Q: What does rev-vdW-DF2 give for the band of the Ga-O stretch of O bonded to Ga and Hf (mixed with the bend of OH bonded to Hf; the lower in wavenumber of 2 such; 2 modes per cell) at the reacting site after the step Hf-O-H* + GaMe3 → Hf-O-GaMe2* + CH4 (earlier: HfCl4 binds at O-H and loses Cl as HCl, then H2O replaces the grafted group's Cl with OH, releasing HCl (three times)) on α-cristobalite SiO2(101) slab bearing 4.9 single silanols (≡Si-OH) per square nanometer of surface (1.6 nm² surface cell) (remark: not checked against measurements; the product may have lower forms; less sure, as it couples to atoms that were held)?
A: The out-of-plane IR intensity per cell is 78 km/mol.